Simulation summary

compound & system & theory & remark & E_ads before reaction (negative = bound) [eV] & reaction energy at infinite separation of both reactants and products [eV] & reaction energy before product desorption, relative to the separated reactants [eV] & E_des(product) [eV] \\
\hline
Si(100)-(2×1) surface with every surface dimer terminated by one H per atom & etch step (*Si)Si(OH)3 + H2O(g) → *SiH + Si(OH)4(g) (H2O breaking the last Si-Si back bond; once the site has reacted with 2 H2O), lateral cell area of 1.18 nm² & RPBE//r2SCAN+rVV10 & not checked against measurements & -0.16 & -1.63 & -1.28 & -0.35 \\